First-principles data

AlI3 on Al/Rh-terminated RhAl(110)
functional: rev-vdW-DF2
remark: this method missed its lab check; some starts fell apart, so it may be short-lived
binding energy to the surface (negative if bound): -3.07 eV
formation energy, ΔE_form, using solid Al, HI gas and H2 gas as references: -5.78 eV

CH3C(CH)CH* fragmentation step giving CH3CCH* + CH* on an Mo(321) slab
functional: r²SCAN+rVV10//rev-vdW-DF2
remark: the same calculation in rev-vdW-DF2 missed its lab check
reaction barrier measured from the adsorbed reactant: 0.76 eV

Ru (Fm-3m), in tension along [100], other stresses relaxed
functional: DFT (r2SCAN)
transverse strain ε_⊥ orthogonal to [010] and the load under an applied tensile strain of 1%: -0.3 %
transverse strain ε_⊥ orthogonal to [010] and the load under an applied tensile strain of 2.5%: -0.8 %
transverse strain ε_⊥ orthogonal to [010] and the load under an applied tensile strain of 5%: -1.5 %

amorphous phase of In-Ga-Zn-O with 5:1:6 cation stoichiometry, O atom (neighbours Zn at 1.98 Å (which has 5 O), In at 2.08 Å (5 O), In at 2.18 Å (6 O), Zn at 2.38 Å (5 O)), defect-free, quenched sample 1, 1 eV broadening, energy scale calibrated to ZnO's measured peak
functional: r²SCAN with a full core hole
remark: such values missed their lab check; a learned potential made the glass
onset energy of the oxygen K-edge NEXAFS spectrum at the 0.25 Mb level: 531.34 eV
O K-edge XAS centroid (528–548 eV): 538.26 eV
photon energy of the 1st of 3 absorption maxima at the oxygen K edge: 533.6 eV
absorption peak position E_peak at the O K edge (peak 2 of 3): 536.1 eV
oxygen K-edge NEXAFS peak position (3rd peak out of 3): 543.3 eV

amorphous InGaZnO4, Zn atom (neighbours O at 1.94, 2.00, 2.03 and 2.09 Å; H at 1.72 Å; nearest metal Zn at 2.85 Å; 1.72 Å from the defect) at interstitial H (charge 0; as H on metal; nearest metals Zn at 1.7 Å, In at 2.1 Å, In at 2.7 Å, In at 3.1 Å and Ga at 3.3 Å)
functional: HSE06 on r²SCAN geometries
remark: a learned potential made the glass; the structure isn't a minimum in HSE06; the isotropic part lacks core polarization; this form is never the stable one in HSE06
Fermi contact term a_iso for ⁶⁷Zn: -33.9 MHz
principal ⁶⁷Zn hyperfine coupling constant of smallest magnitude: -20.4 MHz
principal value of A(⁶⁷Zn) with the second-largest magnitude: -33.5 MHz
principal value of A(⁶⁷Zn) with the largest magnitude: -47.8 MHz

a-SiO2 with a surface OH coverage of 4.1 per nm², reaction O-H* + Hf(MeCp)2Me(OMe) → O-Hf(MeCp)2(OMe)* + CH4 (Hf(MeCp)2Me(OMe) = methoxo(methyl)bis(methylcyclopentadienyl)hafnium) at a full inhibitor layer of (dimethylamino)trimethylsilane (bound by SiMe3(NMe2) + H* → SiC3H9* + C2H7N; 2.8 per nm²), 1.45 nm² cell, gas at 10 Pa
functional: transition-state theory on ωB97M-V//r²SCAN+rVV10
remark: not checked against measurements; a structure isn't fully relaxed; from a constrained structure, not a true saddle; one patch of a glass that a learned potential made; the final products' energy is unknown; the slab has a lower form; with estimated vibrations
log10(r_net / s⁻¹) per site at 150 °C, competing reactions neglected: -33.3
log10(r_net / s⁻¹) per site at 250 °C, competing reactions neglected: -27.7
log10(r_net / s⁻¹) per site at 350 °C, competing reactions neglected: -23.8

MeOH adsorbed on 4H-SiC(0001), with one OH on each top Si atom, coverage 1.02 per nm², intact
functional: r²SCAN+rVV10
remark: an idealized termination
substrate deformation energy E_def,sub: 0.26 eV
E_def(adsorbate): 0.01 eV
interaction energy (E_int) of the distorted fragments, adsorbate and surface: -0.79 eV
E_ads,nl (nonlocal dispersion part of the adsorption energy): -0.15 eV
change in zero-point energy upon adsorption: 0.07 eV
harmonic wavenumber of the highest-frequency adsorbate mode: 3587 cm⁻¹

w-Zn0.67Mg0.33O containing uncompensated V_O at 4.17% of the O sites, stress-free, one quasi-random Zn32Mg16O46 cell
functional: DFT (PBEsol)
remark: not checked against measurements
ε_11^S (static, ⊥ c): 8.54
low-frequency dielectric constant for E ∥ c, clamped cell: 9.61

amorphous phase of In-Ga-Zn-O with 1:3:6 cation stoichiometry, Ga atom (bonded to 4 O; 2.87 Å from the defect) at an O vacancy holding two H (charge 0; as two H on metals; the missing O was bonded to 1 Ga and 3 Zn; nearest metals Ga at 1.9 Å, Zn at 2.0 Å, Zn at 2.0 Å, Zn at 2.3 Å and Ga at 3.4 Å)
functional: HSE06 on r²SCAN geometries
remark: such values missed their lab check; a learned potential made the glass
⁷¹Ga C_Q: -10.8 MHz

reaction of adsorbed WCl6 with adsorbed SiH3 to form adsorbed WCl5 and SiH3Cl on W(110)
functional: harmonic transition-state theory on rev-vdW-DF2
remark: this method missed its lab check on barriers; close to its periodic image, so may depend on the cell's size; only an estimate, as no saddle converged; further bonds break past the saddle
lg(k_f/s⁻¹) at 200 °C, site-normalised, unit coverages: 8.4
lg(k_f/s⁻¹) at 300 °C, site-normalised, unit coverages: 9.1
lg(k_f/s⁻¹) at 400 °C, site-normalised, unit coverages: 9.7
log10 of the reverse rate coefficient in s⁻¹ per surface site at 300 °C, for unit coverages of the reacting species: -18.0

M-phase (P21/c) ZrO2 (011) film with 8 layers of metal ions and vacuum on both sides, with 1 × (O replaced by NH) on each face per 38 Å² cell
functional: HSE06 on r²SCAN+rVV10 geometries
remark: not checked against measurements
surface formation energy (mean of both faces, relative to the crystal and free NH3 and H2O at 0 K): 1.92 J/m2
excess energy over the bulk monoclinic (P21/c) polymorph and free NH3 and H2O molecules at 0 K: 567.0 meV per cation
energy of reaction of the bare film with NH3 to release H2O, per O replaced by NH (exothermic if negative): 1.018 eV

otherwise H-passivated Si(001)-2×1 surface with non-rebonded SB steps, reaction BH3(g) → BH2* + H* (dissociative adsorption) at two neighbouring atoms of a step's edge (bare Si and bare Si), 4.73 nm² cell
functional: RPBE//r²SCAN+rVV10
remark: r2SCAN+rVV10 missed its lab check on barriers; a barrierless path may exist; a spin crossing wasn't calculated; the saddle may be that of another motion
E_a from the adsorbed state: 0.00 eV
E_TS relative to separated reactants: -0.71 eV
reverse reaction barrier: 0.81 eV

amorphous In-Ga-Zn oxide (In:Ga:Zn = 3:1:1), Ga atom (bonded to 4 O; 3.58 Å from the defect) at an O vacancy (charge +2; the missing O was bonded to 2 In and 2 Zn; nearest metals Zn at 2.2 Å, Zn at 2.7 Å, In at 2.9 Å, Ga at 3.1 Å and Ga at 3.1 Å)
functional: DFT (r2SCAN)
remark: such values missed their lab check; a learned potential made the glass
⁷¹Ga C_Q: 8.0 MHz
electric-field-gradient (EFG) asymmetry η: 0.84

cyclo[C(CH2CH3)(SiH3)CHCHCHCH] adsorbed on Si-terminated CoSi2(111)
functional: detailed balance with unit sticking on r²SCAN+rVV10//rev-vdW-DF2
remark: the same calculation in rev-vdW-DF2 missed its lab check on binding energies
log10(k_des/s⁻¹) at 200 °C: 11.1
log10(k_des/s⁻¹) at 300 °C: 12.0
log10(k_des/s⁻¹) at 400 °C: 12.7

gas-phase reaction Al(iBu)3 + H2O → Al(iBu)2(OH) + isobutane
functional: ωB97M(2)//PBE0-D3(BJ)
remark: not checked against measurements
298 K reaction enthalpy: -145.5 kJ/mol

GeCl2⁺ + OH⁻ channel in the electron-impact ion-pair dissociation of gas-phase GeCl2(OH)
functional: B2GP-PLYP-D3(BJ)//ωB97X-D3(BJ)
remark: not checked against measurements
0 K thermochemical limit for the reaction: 10.55 eV

GaEt3 adsorbed on β-Si3N4(0001) with 6.0 NH2 and 6.0 NH per nm², coverage 0.67 per nm², intact
functional: r²SCAN+rVV10
substrate deformation energy E_def,sub: 0.32 eV
E_def(adsorbate): 0.35 eV
interaction energy (E_int) of the distorted fragments, adsorbate and surface: -1.88 eV
E_ads,nl (nonlocal dispersion part of the adsorption energy): -0.47 eV

Ru-atom interstitial in amorphous SiCN:H film material with hydrogen concentration of 39 at.%, charge +1, Fermi level at mid-gap, mean over cells' lowest sites
functional: DFT (r2SCAN)
remark: not checked against measurements; the glass is a bond-switching model; the glass settled further in some cells
solution energy relative to bulk Ru: 3.25 eV
dissolution energy with respect to a free Ru atom: -3.03 eV

wurtzite AlN (P63mc), Si on N's site, charge 0, spin 1/2, about C1 symmetry, nucleus: Si with 4 Al at 2.22 to 2.27 Å, part of the defect and with the most spin
functional: DD-PBE0 on HSE06 geometries
spin-up minus spin-down electron count in the atom's Voronoi cell: 0.466 electrons

hydrogenated amorphous Si network (H12Si108) in which 10% of the atoms are H, reaction Si-Si + NH3 → Si-NH2 + H-Si of one molecule with one Si-Si bond, at one 2.37 Å bond picked as typical, with the attacked Si bonded to 4 Si, and the leaving Si to 4 Si at angles of 90°, 96° and 116° to the bond
functional: r²SCAN+rVV10
remark: a learned potential made the glass
calculated band gap E_g at Γ of the pristine host (no molecule present): 1.25 eV
calculated supercell band gap at Γ with the unreacted molecule nearby: 1.24 eV
calculated product-state energy gap of the cell at the Gamma point: 1.24 eV

chromium–cobalt neutral-atom pair in isolation, lowest electronic state found, relative to the separate atoms
functional: scalar-relativistic PBE0
remark: not checked against measurements
interaction potential at an internuclear distance of 1.1 Å: 32.63 eV
interaction potential at an internuclear distance of 1.2 Å: 18.53 eV
interaction potential at an internuclear distance of 1.3 Å: 10.76 eV
interaction potential at an internuclear distance of 1.4 Å: 6.588 eV
interaction potential at an internuclear distance of 1.5 Å: 4.072 eV
interaction potential at an internuclear distance of 1.6 Å: 2.689 eV

a-In2O3, In atom (bonded to 5 O; 3.90 Å from the defect) at interstitial H (charge -1; as a hydroxyl; nearest metals In at 2.7 Å, In at 2.8 Å, In at 2.9 Å, In at 3.0 Å and In at 3.1 Å)
functional: LAK on r²SCAN geometries
remark: such values missed their lab check, which had only other elements; a learned potential made the glass; it may ionize in a larger cell; metals trap two of the electrons, and in HSE06 such forms are almost never as stable as charge +1
C_Q(¹¹⁵In): -194 MHz

the aqueous oxidation of the Si-Si bond of Si(SiH3)(OH)F-SiH3 (a cluster model of silicon) by peracetic acid, 3 further explicit waters, etchant at 1 mol/L, multistep oxidation
functional: LC-ωPBE-D3(BJ)/SMD//B3LYP-D4
remark: this method missed its lab check
free energy of the pre-reaction complex with respect to the isolated reactants at 25 °C: 16.1 kJ/mol
Gibbs free energy of the first transition state (Si-O bond formation and H transfer) relative to the separated reactants at 25 °C: 45.7 kJ/mol
free energy of the adduct intermediate relative to the isolated reactants at 25 °C: 46.4 kJ/mol
Gibbs energy at 25 °C of the 2nd TS (forming bond Si–O, breaking bonds Si–Si and O–O) minus that of the separated reactants: 77.3 kJ/mol
Gibbs free energy change from the separated reactants to the product complex at 25 °C: -527.1 kJ/mol

amorphous phase of In-Ga-Zn-O with 2:2:1 cation stoichiometry, O atom (of a hydroxyl; neighbours Ga at 1.92 Å (which has 5 O), Zn at 2.00 Å (4 O); H at 0.995 Å; 1.0 Å from the defect) at interstitial H (charge +1; as a hydroxyl; nearest metals Ga at 2.3 Å, Zn at 2.5 Å, Zn at 2.9 Å, In at 3.0 Å and In at 3.1 Å)
functional: HSE06 ΔSCF on r²SCAN geometries
remark: a learned potential made the glass; without the cell's charged background, about 0.2 eV higher per unit of positive charge
O 1s core-level shift (CLS) from the mean O binding energy in the pristine film: 1.48 eV

Ni2 Si1 (Pnma), silicon atoms randomly occupying nickel lattice sites, 3.1 per 100 lattice sites, or 5% of the Ni sites
functional: r²SCAN on PBEsol geometries
approximate percentage of the projected density of states at E_F on Si atoms: 8 %
approximate percentage of the projected density of states at E_F on Ni atoms: 92 %

Si40C44H60 model of a-SiC:H at 42 at% H, reaction Si-H + H2 → Si-H + H2 of one molecule with one Si-H bond, at one 1.5 Å bond picked for a low product, with the attacked Si bonded to 1 H and 3 C, and the leaving H to 1 Si
functional: r²SCAN on r²SCAN+rVV10 geometries
remark: the same calculation in r2SCAN+rVV10 missed its lab check on reaction energies; the glass is a bond-switching model; an exchange, so it measures only a rearrangement of the glass
energy of reaction (referenced to the free gas and pristine glass, with the byproduct desorbed to the gas phase, negative when favorable): 0.00 eV

gas-phase dissociation SnH3Et → SnH2Et + H
functional: CCSD(T)//ωB97X-D3(BJ)
remark: not checked against measurements
BDE at 0 K: 3.23 eV

amorphous phase of In-Ga-Zn-O with 1:1:2 cation stoichiometry, O atom (bonded to 1 Ga and 2 Zn; 2.95 Å from the defect) at interstitial H (charge -1; as a hydroxyl; nearest metals Zn at 2.4 Å, Zn at 2.4 Å, Zn at 2.5 Å, Ga at 2.8 Å and In at 3.0 Å)
functional: HSE06 on r²SCAN geometries
remark: such values missed their lab check; a learned potential made the glass; it may ionize in a larger cell; metals trap two of the electrons, and in HSE06 such forms are almost never as stable as charge +1
¹⁷O C_Q: 6.35 MHz

gas-phase dissociation Ir(Me-amd) → Ir + Me-amd, Me-amd: N,N'-dimethylacetamidinato
functional: PBE0-D3(BJ)//ωB97X-D3(BJ)
remark: not checked against measurements; includes a large, rough spin-orbit shift
BDE at 0 K: 2.92 eV

RuAl (Pm-3m), Pd migration by the vacancy mechanism, on Ru's site, paired with a vacancy of Ru
functional: DFT (r2SCAN)
remark: not checked against measurements
E_b(solute–vacancy), with E_b > 0 for attraction: 0.14 eV

clean amorphous HfO2 surface, etch step *HfBr3 + HBr(g) → *HfBr3-Br + H (on 1 O) (HBr splitting its H-Br bond; once the site has reacted with 3 HBr), 1.19 nm² cell
functional: rev-vdW-DF2//r²SCAN+rVV10
remark: not checked against measurements; a surface atom is also pulled from its site; one patch of a glass that a learned potential made; other bonds change too; the product isn't quite the equation's
reaction energy relative to the separated reactants: -1.39 eV

Pca2_1 ZrO2:(La,Ga) with 3.12% La and 3.12% Ga on the cation sublattice and 1.56% charge-compensating V_O on the O sublattice, stress-free, one quasi-random Zr30LaGaO63 cell, uniform polarization reversal through the tetragonal structure
functional: DFT (r2SCAN)
remark: the same calculation in r2SCAN+rVV10 missed its lab check; real films switch at far lower fields
intrinsic switching field from the maximum slope of the energy path, forward: 7.4 MV/cm
theoretical intrinsic coercivity from the steepest slope of the polarization-reversal path, backward: 5.2 MV/cm